| compound | case | functional | remark | result |
|---|---|---|---|---|
| Ga2O3 in the amorphous state | O atom (bonded to 3 Ga; 3.27 Å from the defect) at interstitial H (charge -1; as a hydroxyl; nearest metals Ga at 2.5 Å, Ga at 2.5 Å, Ga at 2.7 Å, Ga at 3.2 Å and Ga at 3.2 Å) | HSE06 on r2SCAN geometries | such values missed their lab check; a learned potential made the glass; metals trap two of the electrons | electric quadrupole coupling constant C_Q of the O-17 nucleus 6.17 MHz |
| In-Ga-Zn oxide (amorphous, 1:3:2 metal atomic ratio) | O atom (bonded to 1 In and 2 Ga at 1.83 to 2.14 Å), quenched structure 8, no defects | LAK on r2SCAN geometries | such values missed their lab check; a learned potential made the glass | electric quadrupole coupling constant C_Q of the O-17 nucleus 4.99 MHz |
| amorphous In-Ga oxide (In:Ga = 3:1) | O atom (bonded to 3 In and 1 Ga; 3.95 Å from the defect) at interstitial H (charge +1; as a hydroxyl; nearest metals Ga at 2.2 Å, In at 2.6 Å, In at 2.6 Å, In at 2.7 Å and In at 2.7 Å) | LAK on r2SCAN geometries | such values missed their lab check; a learned potential made the glass | electric quadrupole coupling constant C_Q of the O-17 nucleus 2.29 MHz |
| amorphous In-Zn-O with In:Zn = 1:3 | O atom (bonded to 2 In and 2 Zn at 2.01 to 2.16 Å), quenched structure 7, no defects | r2SCAN with semicore states | such values missed their lab check; a learned potential made the glass | electric quadrupole coupling constant C_Q of the O-17 nucleus -3.48 MHz |
| amorphous In-Ga-O with In:Ga = 1:2 | O atom (bonded to 3 Ga; 3.14 Å from the defect) at interstitial H (charge +1; as a hydroxyl; nearest metals Ga at 2.5 Å, In at 2.6 Å, Ga at 2.7 Å, Ga at 2.8 Å and In at 3.2 Å) | r²SCAN | such values missed their lab check; a learned potential made the glass | electric quadrupole coupling constant C_Q of the O-17 nucleus 5.42 MHz; electric field gradient asymmetry parameter 0.40 |
| amorphous Ga-Zn oxide (Ga:Zn = 2:1) | O atom (bonded to 2 Ga at 1.79 Å), defect-free, quenched sample 4 | LAK on r2SCAN geometries | such values missed their lab check; a learned potential made the glass; the sign means little, as η is near 1 | electric quadrupole coupling constant C_Q of the O-17 nucleus 4.54 MHz |
| amorphous In-Ga-O with In:Ga = 1:1 | O atom (bonded to 3 Ga; 2.38 Å from the defect) at an O vacancy with one H 3.2 Å away (charge -1; as H on metal; the missing O was bonded to 1 In and 2 Ga; the metals nearest to the vacant site are In at 1.7 Å, Ga at 1.7 Å, Ga at 2.2 Å, Ga at 2.6 Å and Ga at 3.5 Å) | HSE06 on r2SCAN geometries | such values missed their lab check; a learned potential made the glass; metals trap two of the electrons, and in HSE06 such forms are almost never as stable as charge +1; includes a lasting rearrangement of the glass | electric quadrupole coupling constant C_Q of the O-17 nucleus 5.82 MHz |
| In-Ga-Zn oxide (amorphous, 1:2:1 metal atomic ratio) | O atom (bonded to 2 In and 1 Ga; 3.01 Å from the defect) at an O vacancy holding one H (charge +1; as H on metal; the missing O was bonded to 2 In and 1 Ga; nearest metals Ga at 1.9 Å, In at 2.3 Å, In at 2.3 Å, Zn at 3.0 Å and In at 3.7 Å) | r²SCAN | such values missed their lab check; a learned potential made the glass | electric quadrupole coupling constant C_Q of the O-17 nucleus 6.43 MHz; electric field gradient asymmetry parameter 0.37 |
| amorphous In-Ga-Zn oxide (In:Ga:Zn = 2:1:3) | O atom (bonded to 1 In and 3 Zn; 3.41 Å from the defect) at an O vacancy (charge +2; the missing O was bonded to 2 In and 1 Zn; nearest metals Zn at 2.1 Å, In at 2.4 Å, In at 2.8 Å, Zn at 3.1 Å and Zn at 3.1 Å) | HSE06 on r2SCAN geometries | such values missed their lab check; a learned potential made the glass; includes a lasting rearrangement of the glass | electric quadrupole coupling constant C_Q of the O-17 nucleus 3.79 MHz |
| amorphous Ga-Zn-O with Ga:Zn = 1:1 | O atom (bonded to 1 Ga and 2 Zn at 1.82 to 2.01 Å), quenched structure 6, no defects | LAK on r2SCAN geometries | such values missed their lab check; a learned potential made the glass | electric quadrupole coupling constant C_Q of the O-17 nucleus 3.22 MHz |
| amorphous In-Zn-O with In:Zn = 2:1 | O atom (bonded to 1 In and 3 Zn; 2.56 Å from the defect) at interstitial H (charge -1; as H on metal; nearest metals Zn at 2.0 Å, In at 2.0 Å, Zn at 2.0 Å, Zn at 2.3 Å and Zn at 3.1 Å) | LAK on r2SCAN geometries | such values missed their lab check; a learned potential made the glass; it may ionize in a larger cell; usually not the lowest form at this charge | electric quadrupole coupling constant C_Q of the O-17 nucleus 1.58 MHz |
| In-Ga-Zn oxide (amorphous, 1:3:6 metal atomic ratio) | O atom (bonded to 1 Ga and 3 Zn; 2.83 Å from the defect) at an O vacancy holding one H (charge -1; as H on metal; the missing O was bonded to 1 In, 1 Ga and 2 Zn; nearest metals Zn at 1.6 Å, Zn at 1.8 Å, Ga at 2.2 Å, In at 2.3 Å and Zn at 2.6 Å) | HSE06 on r2SCAN geometries | such values missed their lab check; a learned potential made the glass; it may ionize in a larger cell; metals trap two of the electrons, and in HSE06 such forms are almost never as stable as charge +1 | electric quadrupole coupling constant C_Q of the O-17 nucleus 3.31 MHz |
| amorphous In-Zn-O with In:Zn = 1:2 | O atom (bonded to 2 In and 2 Zn at 2.05 to 2.20 Å), quenched structure 3, no defects | LAK on r2SCAN geometries | such values missed their lab check; a learned potential made the glass | electric quadrupole coupling constant C_Q of the O-17 nucleus 2.16 MHz |
| amorphous In-Zn-O with In:Zn = 1:5 | O atom (bonded to 2 In and 3 Zn at 2.05 to 2.44 Å), quenched structure 5, no defects | r2SCAN with semicore states | such values missed their lab check; a learned potential made the glass | electric quadrupole coupling constant C_Q of the O-17 nucleus -1.31 MHz |
| amorphous Ga-Zn oxide (Ga:Zn = 1:5) | O atom (neighbours Ga at 1.81 Å (which has 4 O), Zn at 1.95 Å (4 O), Zn at 1.95 Å (4 O); 3.22 Å from the defect) at an O vacancy (charge 0; the missing O was bonded to 1 Ga and 3 Zn; nearest metals Zn at 1.4 Å, Zn at 1.8 Å, Zn at 1.9 Å, Ga at 3.0 Å and Zn at 3.4 Å) | LAK on r2SCAN geometries | such values missed their lab check; a learned potential made the glass; includes a lasting rearrangement of the glass; the sign means little, as η is near 1 | electric quadrupole coupling constant C_Q of the O-17 nucleus 5.10 MHz; electric field gradient asymmetry parameter 0.99 |
| amorphous In-Ga-O with In:Ga = 2:1 | O atom (bonded to 2 In and 1 Ga at 1.78 to 2.22 Å), quenched structure 7, no defects | r2SCAN with semicore states | such values missed their lab check; a learned potential made the glass | electric quadrupole coupling constant C_Q of the O-17 nucleus 5.56 MHz |
| amorphous In-Zn-O with In:Zn = 5:1 | O atom (bonded to 3 In and 1 Zn; 1.63 Å from the defect) at an O vacancy holding two H (charge 0; as two H on metals; the missing O was bonded to 3 In; nearest metals In at 1.8 Å, In at 2.3 Å, In at 2.4 Å, In at 3.1 Å and In at 3.3 Å) | HSE06 on r2SCAN geometries | such values missed their lab check; a learned potential made the glass | electric quadrupole coupling constant C_Q of the O-17 nucleus -2.48 MHz |
| In-Ga-Zn oxide (amorphous, 2:3:1 metal atomic ratio) | O atom (neighbours Ga at 1.81 Å (which has 4 O), Zn at 1.90 Å (4 O), Zn at 2.00 Å (3 O); 3.02 Å from the defect) at an O vacancy (charge 0; the missing O was bonded to 2 In, 1 Ga and 1 Zn; nearest metals Zn at 1.4 Å, In at 1.8 Å, In at 2.3 Å, Ga at 2.7 Å and Ga at 3.8 Å) | r²SCAN | such values missed their lab check; a learned potential made the glass | electric quadrupole coupling constant C_Q of the O-17 nucleus 4.55 MHz; electric field gradient asymmetry parameter 0.20 |
| amorphous In-Ga-Zn oxide (In:Ga:Zn = 1:4:1) | O atom (neighbours Ga at 1.87 Å (which has 4 O), Zn at 1.97 Å (4 O), Zn at 2.08 Å (4 O), Ga at 2.10 Å (5 O); 2.49 Å from the defect) at interstitial H (charge -1; as H on metal; nearest metals Ga at 1.7 Å, Zn at 1.8 Å, Ga at 2.8 Å, Ga at 3.0 Å and Ga at 3.1 Å) | HSE06 on r2SCAN geometries | such values missed their lab check; a learned potential made the glass; usually not the lowest form at this charge | electric quadrupole coupling constant C_Q of the O-17 nucleus -2.86 MHz; electric field gradient asymmetry parameter 0.26 |
| amorphous Ga-Zn oxide (Ga:Zn = 5:1) | O atom (neighbours Ga at 1.86 Å (which has 4 O), Ga at 1.89 Å (4 O), Ga at 1.93 Å (5 O); 2.45 Å from the defect) at interstitial H (charge -1; as H on metal; nearest metals Ga at 1.7 Å, Ga at 1.8 Å, Ga at 2.8 Å, Ga at 3.0 Å and Ga at 3.6 Å) | HSE06 on r2SCAN geometries | such values missed their lab check; a learned potential made the glass; usually not the lowest form at this charge; includes a lasting rearrangement of the glass | electric quadrupole coupling constant C_Q of the O-17 nucleus 6.10 MHz; electric field gradient asymmetry parameter 0.36 |
| In-Ga-Zn oxide (amorphous, 3:2:1 metal atomic ratio) | O atom (bonded to 2 Ga and 1 Zn; 3.59 Å from the defect) at interstitial H (charge -1; as a hydroxyl; nearest metals In at 2.5 Å, In at 2.6 Å, Ga at 2.6 Å, In at 2.6 Å and In at 2.8 Å) | r²SCAN | such values missed their lab check; a learned potential made the glass; it may ionize in a larger cell; metals trap two of the electrons, and in HSE06 such forms are almost never as stable as charge +1 | electric quadrupole coupling constant C_Q of the O-17 nucleus 5.28 MHz; electric field gradient asymmetry parameter 0.75 |
| InGaZnO4 in the amorphous state | O atom (neighbours Ga at 1.81 Å (which has 4 O), Zn at 1.97 Å (5 O), In at 2.12 Å (4 O); 3.86 Å from the defect) at interstitial H (charge -1; as H on metal; nearest metals In at 1.8 Å, In at 2.2 Å, Zn at 2.4 Å, Ga at 3.1 Å and Ga at 3.3 Å) | HSE06 on r2SCAN geometries | such values missed their lab check; a learned potential made the glass; usually not the lowest form at this charge; includes a lasting rearrangement of the glass | electric quadrupole coupling constant C_Q of the O-17 nucleus 5.58 MHz; electric field gradient asymmetry parameter 0.41 |
| amorphous In-Ga-O with In:Ga = 1:5 | O atom (bonded to 1 In and 2 Ga; 2.90 Å from the defect) at an O vacancy holding one H (charge -1; as H on metal; the missing O was bonded to 1 In and 2 Ga; nearest metals Ga at 1.4 Å, Ga at 1.6 Å, In at 2.4 Å, Ga at 2.8 Å and Ga at 3.4 Å) | LAK on r2SCAN geometries | such values missed their lab check; a learned potential made the glass; metals trap two of the electrons, and in HSE06 such forms are almost never as stable as charge +1 | electric quadrupole coupling constant C_Q of the O-17 nucleus 5.59 MHz |
| amorphous Ga-Zn-O with Ga:Zn = 1:2 | O atom (bonded to 1 Ga and 2 Zn; to 2 Ga and 2 Zn without the defect; 2.01 Å from the defect) at an O vacancy (charge +2; the missing O was bonded to 3 Zn; nearest metals Zn at 2.1 Å, Zn at 2.7 Å, Zn at 2.7 Å, Ga at 3.2 Å and Zn at 3.3 Å) | LAK on r2SCAN geometries | such values missed their lab check; a learned potential made the glass; includes a lasting rearrangement of the glass | electric quadrupole coupling constant C_Q of the O-17 nucleus 5.09 MHz |
| amorphous In-Ga-Zn oxide (In:Ga:Zn = 5:1:3) | O atom (bonded to 2 In and 2 Zn; 2.39 Å from the defect) at interstitial H (charge -1; as a hydroxyl; nearest metals In at 2.5 Å, In at 2.5 Å, Zn at 2.5 Å, In at 2.6 Å and In at 2.7 Å) | r²SCAN | such values missed their lab check; a learned potential made the glass; it may ionize in a larger cell; metals trap two of the electrons, and in HSE06 such forms are almost never as stable as charge +1; includes a lasting rearrangement of the glass | electric quadrupole coupling constant C_Q of the O-17 nucleus -2.61 MHz; electric field gradient asymmetry parameter 0.48 |
| In-Ga-Zn oxide (amorphous, 2:1:2 metal atomic ratio) | O atom (bonded to 2 In and 2 Zn; to 2 In and 1 Zn without the defect; 3.06 Å from the defect) at an O vacancy holding one H (charge +1; as H on metal; the missing O was bonded to 1 In, 1 Ga and 1 Zn; nearest metals Ga at 1.7 Å, In at 2.3 Å, Zn at 2.4 Å, In at 3.3 Å and Zn at 3.3 Å) | LAK on r2SCAN geometries | such values missed their lab check; a learned potential made the glass | electric quadrupole coupling constant C_Q of the O-17 nucleus -1.95 MHz |
| In-Ga-Zn oxide (amorphous, 1:1:4 metal atomic ratio) | O atom (bonded to 4 Zn at 1.90 to 2.27 Å), quenched structure 5, no defects | r2SCAN with semicore states | such values missed their lab check; a learned potential made the glass | electric quadrupole coupling constant C_Q of the O-17 nucleus -2.07 MHz |
| amorphous In-Ga-Zn oxide (In:Ga:Zn = 4:2:3) | O atom (bonded to 1 In, 2 Ga and 1 Zn; 2.67 Å from the defect) at an O vacancy (charge 0; the missing O was bonded to 1 In, 1 Ga and 2 Zn; nearest metals Ga at 1.5 Å, Zn at 1.7 Å, Zn at 2.1 Å, In at 2.4 Å and Zn at 3.4 Å) | LAK on r2SCAN geometries | such values missed their lab check; a learned potential made the glass; the sign means little, as η is near 1 | electric quadrupole coupling constant C_Q of the O-17 nucleus 3.76 MHz |
| amorphous In2O3 | O atom (bonded to 3 In; to 4 In without the defect; 1.52 Å from the defect) at an O vacancy (charge +2; the missing O was bonded to 4 In; nearest metals In at 2.4 Å, In at 2.4 Å, In at 2.4 Å, In at 2.5 Å and In at 3.1 Å) | HSE06 on r2SCAN geometries | such values missed their lab check; a learned potential made the glass | electric quadrupole coupling constant C_Q of the O-17 nucleus 3.91 MHz |
| amorphous In-Ga-Zn oxide (In:Ga:Zn = 4:1:1) | O atom (of a hydroxyl; neighbours Zn at 2.07 Å (which has 5 O), In at 2.25 Å (6 O), In at 2.31 Å (6 O); H at 0.969 Å; 0.97 Å from the defect) at interstitial H (charge -1; as a hydroxyl; nearest metals Zn at 2.4 Å, In at 2.5 Å, Zn at 2.7 Å, In at 2.8 Å and In at 3.0 Å) | LAK on r2SCAN geometries | such values missed their lab check; a learned potential made the glass; it may ionize in a larger cell; metals trap two of the electrons, and in HSE06 such forms are almost never as stable as charge +1 | electric quadrupole coupling constant C_Q of the O-17 nucleus -6.89 MHz; electric field gradient asymmetry parameter 0.22 |
| In-Ga-Zn oxide (amorphous, 5:1:6 metal atomic ratio) | O atom (bonded to 1 In, 1 Ga and 2 Zn; 2.51 Å from the defect) at interstitial H (charge -1; as H on metal; nearest metals In at 1.8 Å, Ga at 2.2 Å, Zn at 2.6 Å, Zn at 2.7 Å and Ga at 2.9 Å) | HSE06 on r2SCAN geometries | such values missed their lab check; a learned potential made the glass; usually not the lowest form at this charge; the sign means little, as η is near 1 | electric quadrupole coupling constant C_Q of the O-17 nucleus 1.51 MHz |
| amorphous In-Zn-O with In:Zn = 1:1 | O atom (bonded to 4 In; 3.37 Å from the defect) at an O vacancy holding one H (charge +1; as H on metal; the missing O was bonded to 2 In and 2 Zn; nearest metals Zn at 1.9 Å, In at 2.1 Å, Zn at 2.6 Å, In at 3.0 Å and In at 3.6 Å) | r²SCAN | such values missed their lab check; a learned potential made the glass | electric quadrupole coupling constant C_Q of the O-17 nucleus -2.51 MHz; electric field gradient asymmetry parameter 0.56 |